Computed values

Q: What does HSE06 give for a neutral Se vacancy (next to 2 Sn and 1 Ti) in a sheet of TiSnS3Se (36-atom cell) (remark: doubtful)?
A: The EA is 5.18 eV.

Task: estimate the LAK result for karrooite (MgTi2O5) (space group Cmcm) (remark: doubtful: it includes the strain energy of another functional's geometry).
Answer: ΔHf -3.35 eV per atom
Experimentally, it has a formation enthalpy of -2509.3 kJ/mol (298 K, solution calorimetry).